Simulation summary

With r²SCAN+rVV10, we obtain for the carbon interstitial ($\mathrm{C_{i}}$) in Ge$_{4}$SeS$_{3}$ [P-1] (alloy with ordered site occupancies) a Bader charge of the C atom (defect charge +2) of -0.94 e, a Bader charge of the C atom (defect charge +1) of -1.00 e, a Bader charge of the C atom (defect charge 0) of -1.08 e, a Bader charge of the C atom (defect charge -1) of -1.09 e and a Bader charge of the C atom (defect charge -2) of -1.15 e.
Calculations on a carbon-on-arsenic substitution ($\mathrm{C_{As}}$) in Al$_{8}$SbAs$_{7}$ [F-43m] (ordered-alloy host, Wyckoff position 24g, coordinated by 4 Al atoms (mean bond length 2.47 Å)) with DFT (r2SCAN) yield a Bader charge of the C atom (defect charge -1) of -2.91 e.
Calculations on C on O's site in MgAl2O4 spinel [Fd-3m] with DFT (r2SCAN) (remark: this charge state isn't settled) yield a Bader charge of the C atom (defect charge +6) of 2.31 e.